First-principles data

1. unsupported (110) nanosheet comprising 8 cationic layers of m-Hf0.5Zr0.5O2 (P21/c), Hf/Zr alternating plane by plane, after adsorption of 3 HF per side per 38 Å² cell: PBEsol on r2SCAN+rVV10 geometries (remark: not checked against measurements; sensitive to the arrangement of H) vacuum-level difference ΔE_vac between the two sides (absolute value) 0.11 eV
2. wurtzite AlN with Ca on 16.7% of the cation sites and Si on 16.7% of the cation sites, (0001) film at -3% biaxial strain, one quasi-random Al32Ca8Si8N48 cell, uniform polarization reversal through the layered hexagonal structure: r2SCAN+rVV10 volume per cation at the transition state 22.21 Å³, (c/a)_TS 1.747, calculated Eg (at the transition state) 1.82 eV
3. bare low-quartz SiO2(0001) closed by Si-O-Si bridges, band of the rock of CH3 bonded to N (mixed with the antisymmetric N-C stretch of CH3 bonded to N; the 4th highest in wavenumber of 4 such; one mode per cell) at the reacting site after the step SiMe3(NMe2) → SiMe3* + NMe2*, 1.4 nm² surface cell: rev-vdW-DF2 (remark: such values missed their lab check in r2SCAN+rVV10; the product may have lower forms) harmonic vibrational frequency 1049 cm⁻¹
4. exchange reaction NbI5(g) + SiH2Cl2(g) → NbHI4(g) + SiHCl2I(g): ωB97X-D3(BJ) entropy of reaction at 298 K and 1 bar 15.8 J/(mol K), vibrational zero-point term in ΔrH 0.0 kJ/mol
5. beta-Ga2O3, Ni interstitial defect (Ni_i), defect charge +2, spin magnetic moment 2 μB: r2SCAN on-site force constant of Ni along the softest direction 13.4 eV/Å², middle eigenvalue of the on-site force-constant matrix of Ni 17.0 eV/Å², on-site IFC of Ni (stiffest axis) 22.3 eV/Å²
6. amorphous Ga-Zn oxide (Ga:Zn = 5:1), O atom (bonded to 3 Ga; 3.06 Å from the defect) at an O vacancy holding one H (charge +1; as H on metal; the missing O was bonded to 2 Ga and 1 Zn; nearest metals Ga at 1.7 Å, Zn at 2.0 Å, Ga at 2.5 Å, Ga at 2.8 Å and Ga at 3.2 Å): r2SCAN (remark: not checked against measurements; a learned potential made the glass; without the cell's charged background, about 0.2 eV higher per unit of positive charge; with the core hole its sign may differ) initial-state O 1s binding energy relative to the average for oxygen in the defect-free film 0.03 eV, ΔEB(O 1s, initial state) with respect to the same site in the defect-free cell 0.11 eV
7. amorphous Ga-Zn oxide (Ga:Zn = 2:1), O atom (bonded to 2 Ga; to 3 Ga without the defect; 2.19 Å from the defect) at interstitial H (charge -1; as a hydroxyl; nearest metals Ga at 2.4 Å, Ga at 2.6 Å, Ga at 2.9 Å, Zn at 3.0 Å and Ga at 3.1 Å): HSE06 on r2SCAN geometries (remark: such values missed their lab check; a learned potential made the glass; metals trap two of the electrons) ¹⁷O quadrupole coupling constant (C_Q) -5.33 MHz
8. gaseous GeH(OH)3, name: trihydroxygermane: binary-encounter-Bethe (BEB) theory on Hartree-Fock orbitals with an ωB97M-V threshold (remark: this method missed its lab check) peak value of the total electron ionisation cross-section Q_ion 8.15 Å²
9. wurtzite GaN (#186), Nb-on-Ga substitution (Nb_Ga), charge +1, spin 1/2, about C1 symmetry, nucleus: Ga with 4 N at 1.93 to 1.96 Å, 3.28 Å from the atom with the most spin, the higher in isotropic coupling's size of 2 such: HSE06 (remark: the isotropic part lacks core polarization) gallium-69 hyperfine parameter along the principal axis of weakest coupling 89.1 MHz, intermediate-magnitude principal value of the ⁶⁹Ga hyperfine tensor 89.6 MHz, largest-magnitude principal value of the ⁶⁹Ga hyperfine tensor 102 MHz
10. vacant arsenic site near the boundary between the HfO2 overlayer and indium-terminated InAs(001), site 8.1 Å inside InAs from interface 1, where the upper (001) face of InAs, terminated by cations, meets HfO2, with 4 In nearest neighbours: HSE06 (remark: one site in one model; one charge is only metastable; this method missed its lab check) vertical trap level above EV of InAs, charge state -1 → -2 1.31 eV, reorganisation energy released in charge state -2 after vertical charge transition from -1 0.13 eV, vertical trap level above EV of InAs, charge state -2 → -1 1.03 eV, reorganisation energy released in charge state -1 after vertical charge transition from -2 0.15 eV, mass-weighted displacement ΔQ between charge states -1 and -2 3.8 amu^½ Å
11. amorphous In-Ga-O with In:Ga = 1:1, In atom (bonded to 5 O at 2.09 to 2.19 Å), quenched structure 7, no defects: r2SCAN (remark: such values missed their lab check, which had only other elements; a learned potential made the glass) ¹¹⁵In quadrupolar coupling constant C_Q 240 MHz, asymmetry ηQ of the quadrupole coupling tensor 0.80
12. amorphous Ga-Zn oxide (Ga:Zn = 1:1), O atom (bonded to 1 Ga and 2 Zn; 3.94 Å from the defect) at an O vacancy holding one H (charge -1; as H on metal; the missing O was bonded to 2 Ga and 1 Zn; nearest metals Zn at 1.7 Å, Ga at 1.9 Å, Zn at 2.5 Å, Zn at 3.0 Å and Ga at 3.1 Å): r2SCAN (remark: such values missed their lab check; a learned potential made the glass; metals trap two of the electrons; includes a lasting rearrangement of the glass) ¹⁷O quadrupole coupling constant (C_Q) 4.77 MHz, asymmetry ηQ of the quadrupole coupling tensor 0.54
13. reaction Ti(cyclo[CCHCHCHCH])* → Ti* + cyclo[CCHCHCHCH]* on Al-terminated γ-TiAl(110) precovered with 15.3 Al per nm², supercell area of 1.37 nm²: optB88-vdW//rev-vdW-DF2 (remark: the same calculation in rev-vdW-DF2 missed its lab check on clean surfaces' barriers; the barrier may be far too high, as the path may not begin at the reactant's lowest pose; only an estimate, as no saddle converged) Ea of the reverse step, with the products adsorbed apart as the reference 0.15 eV, transition-state energy relative to that on the clean surface, both referenced to the gas phase -0.61 eV
14. amorphous In-Zn oxide (In:Zn = 1:2), O atom (bonded to 1 In and 3 Zn; 2.98 Å from the defect) at an O vacancy holding one H (charge +1; as H on metal; the missing O was bonded to 1 In and 3 Zn; nearest metals Zn at 1.9 Å, Zn at 1.9 Å, In at 2.4 Å, Zn at 2.8 Å and In at 3.0 Å): HSE06 on r2SCAN geometries (remark: such values missed their lab check; a learned potential made the glass; includes a lasting rearrangement of the glass) ¹⁷O quadrupole coupling constant (C_Q) -2.17 MHz
15. 4H-SiC (P63mc), Mg on Si's site next to Mg on Si's site, 4H polytype, charge +1, spin 5/2, on the hexagonal site of Si and the quasi-cubic site of Si, about Cs symmetry, nucleus: C with 3 Si at 1.85 Å and 1 Mg at 2.11 Å, 3.24 Å from the atom with the most spin: DD-PBE0 on HSE06 geometries isotropic HFCC for ¹³C 6.69 MHz, ¹³C anisotropic hyperfine parameter b (A∥ = a + 2b) 6.94 MHz, Voronoi spin population of the atom 0.378 electrons
16. bare Mo(110), band of the torsion of CH3 bonded to three Mo (one mode per cell) at the reacting site before the step Me* → CH2* + H* (earlier: Me is adsorbed alone), 1.1 nm² cell: rev-vdW-DF2 (remark: not checked against measurements) surface-normal component of the infrared intensity per cell 0.0 km/mol
17. wurtzite-phase Zn0.67Mg0.33O(0001) layer between two copper (111) contacts held at the same potential, 8 cation layers, ordered zigzag chains of the minority cation, mismatch taken up by straining the fcc Cu, abrupt interfaces, no domain walls: r2SCAN+rVV10 (remark: not checked against measurements; a band edge is near the Fermi level in r2SCAN+rVV10, so carriers may spill into the film) out-of-plane polarization at the film center normalized to the bulk value 101 %
18. α-quartz GeO2 (#152), Hf–F defect pair (Hf_Ge–F_O), charge 0, spin 1/2, about C1 symmetry, nucleus: O with 1 Ge at 1.73 Å and 1 Hf at 1.93 Å, 3.39 Å from the atom with the most spin: HSE06 (remark: this charge is never the stable one) ¹⁷O Fermi contact term -18.6 MHz, ¹⁷O anisotropic hfi parameter (A∥ − a)/2 -1.77 MHz, quadrupolar coupling constant χ of oxygen-17 -5.63 MHz, asymmetry of the EFG tensor 0.14, Voronoi spin population of the atom 0.026 electrons, integrated s spin density inside the atomic PAW sphere 0.002 electrons
19. near-interfacial V_O defect with one N atom added, a-HfO2 on a-SiO2, model #2, depth in a-HfO2 = 0.3 Å, relative to interface 1: HISS (remark: one site in one model; a lower structure may be missing; not checked against measurements) E_reaction (passivation, N2 reservoir) at EF = E_midgap of amorphous HfO2, negative for exothermic 0.97 eV, reaction energy for passivating the defect with NH3 and liberating 3/2 H2, Fermi level at the middle of the amorphous HfO2 band gap (exothermic negative) 2.19 eV
20. the reaction IrH(CO)4* → Ir(CO)4* + H* on Ir(111) precovered with 7.8 O per nm², 1.03 nm² cell: optB88-vdW//rev-vdW-DF2 (remark: the same calculation in rev-vdW-DF2 missed its lab check on clean surfaces' barriers; the layer rearranges into a higher form than its reference, and a lower one may exist; an adsorbed state may be short-lived) energy barrier for the surface reaction from the adsorbed initial state 0.03 eV
21. BAs (#216), sheared along [110] on (001), cell otherwise free to relax: r2SCAN true shear stress at a shear strain of 1.4% 2.19 GPa, true shear stress at a shear strain of 3.5% 5.46 GPa, true shear stress at a shear strain of 7% 10.7 GPa, true shear stress at a shear strain of 10.5% 15.8 GPa, true shear stress at a shear strain of 14% 20.3 GPa, true shear stress at a shear strain of 17.5% 24.2 GPa
22. ZnInGaO4 (#160), Na-on-Zn substitution (Na_Zn), ordered approximant, net defect charge -1 e, 1×10²⁶ defects/m³, e-ph scattering omitted: HSE06 (partly with r2SCAN force constants) + T-matrix and Boltzmann transport (remark: the same calculation in r2SCAN missed its lab check on dopants that give free carriers; the change in the bonds probably reaches beyond the atoms calculated; the real, disordered material conducts heat much less well) average inverse relaxation time for phonon-defect scattering at 1.5 THz (mass term only) 0.18 ns⁻¹
23. NbAl3 (I4/mmm), D022 structure, in uniaxial strain normal to (001), lateral lattice held: r2SCAN minimum eigenvalue of the acoustic tensor at 12% tensile strain 48.7 GPa, minimum eigenvalue of the acoustic tensor at 15% tensile strain 40.0 GPa
24. oxygen-modified β-Si3N4(10-10) (formerly bare, 2 N substituted by 3 O, 0.8 per nm²), recoil ejection of Si from the surface, Si launched straight out along the surface normal, E_recoil = 22.26 eV, 3×Si-N + 1×Si-O bonds, 2.20 Å under the highest atom, A = 1.32 nm², T = 0 K, one run: r2SCAN molecular dynamics maximum restoring force F_max on Si 6.86 eV/Å, vertical rise Δz of Si at maximum force 1.79 Å, off-normal flight angle at the point of Si escape 40 °, lateral kinetic energy of the Si atom as it clears the surface 0.69 eV, Ek(slab) when the Si gets clear of the surface 2.48 eV, max. displacement in the slab as the Si gets clear 0.61 Å
25. solution-phase process Si(NH2)3(NHSi(OH)3) + H2O → Si(NH2)4 + Si(OH)4 (solvent: water), undissociated solutes at 1 mol L⁻¹ in pure water, no explicit solvent molecules: r2SCAN-D4/SMD//B3LYP-D4 (remark: checked against only a few measurements) ΔG at 25 °C -31.7 kJ/mol
26. zinc-blende GaAs, O–O defect pair (O_As–O_As), charge +2, C2v symmetry, local vibrational mode: the 3rd highest of 6, shared by the defect's O and O: RPBE at r2SCAN's lattice harmonic frequency calculated in the 64-atom host supercell with one k-point 385 cm⁻¹
27. reaction Ru(CH3)Cp(CO)2* → RuCp(CO)2* + CH3* on Ru(0001) precovered with 1.9 (Cp) per nm², supercell area of 1.59 nm²: optB88-vdW//rev-vdW-DF2 (remark: the same calculation in rev-vdW-DF2 missed its lab check on clean surfaces' barriers) energy barrier for the surface reaction from the adsorbed initial state 0.69 eV, saddle-point energy with respect to the gaseous reactant -2.05 eV
28. the reactant complex of the gas-phase ligand exchange WO(CH3)3F + Al(CH3)3 → WO(CH3)4 + Al(CH3)2F, singlet: PBE0-D3(BJ)//ωB97X-D3(BJ) (remark: not checked against measurements) enthalpy at 298 K with respect to the infinitely separated reactants -79.7 kJ/mol
29. polar orthorhombic (Pca21) HfO2 with Y on 6.25% of the cation sites and W on 3.12% of the cation sites, zero stress, single Hf29Y2WO64 SQS, homogeneous polarization switching via the tetragonal phase: r2SCAN+rVV10 average anion displacement relative to the cations 0.567 Å, effective anion charge averaged over the switching path -1.95 e
30. pair of Pt(111) electrodes separated by amorphous SiO2, Si atom (bonded to 4 O at 1.62 to 1.63 Å; 3.0 Å into the amorphous SiO2 from the electrode's outer plane) in a stack: r2SCAN ΔSCF (remark: atoms' shifts narrowly missed their lab check; one small model of the interface; the stack has a lower, rebuilt form; the oxide's binding energies are probably too high) Si 2p BE (vs. EF, calibrated to one measured line) 102.25 eV
31. monoclinic HfO2 (#14), vacancy–Ca defect pair (V_O–Ca_Hf), charge -1, spin 1/2, on the O site with 3 Hf at a mean 2.08 Å, about C1 symmetry, nucleus: Ca with 6 O at 2.18 to 2.35 Å, part of the defect, 4.01 Å from the atom with the most spin: HSE06 (remark: the isotropic part lacks core polarization) isotropic hyperfine coupling constant a_iso of ⁴³Ca -19.4 MHz, anisotropic ⁴³Ca hyperfine constant b (A∥ = a + 2b) -2.22 MHz
32. short-circuited TiN(111)/HfO2(100)/TiN(111) heterostructure with N-terminated TiN and with HfO2 in the tetragonal P42/nmc phase, film of 8 cation layers held to the polar phase's cell, pseudocubic indexing, 4-fold axis in-plane and aligned with the polar phase's long axis, rock-salt (B1) TiN in-plane strained to the film, abrupt, single domain: TASK on r2SCAN+rVV10 geometries (remark: not checked against measurements; an electrode reconstructed) magnitude of the film's internal electric field along the surface normal 0.4 MV/cm